Simulation summary

r²SCAN+D3(BJ) run on La2InGaO6 (R-3) (remark: doubtful: the cell and its end members may not have kept one structure) finished: E_mix (ref. LaGaO₃ and LaInO₃, both R3̄c) = 11.63 meV/atom